{"compound": "CuAgIn4Sb2Se4", "space_group": "C222", "method": "rSCAN", "remark": "doubtful: it includes the strain energy of another functional's geometry", "mixing energy relative to CuIn2SbSe2 and AgIn2SbSe2 in the I-4m2 structure [meV per atom]": -3.022}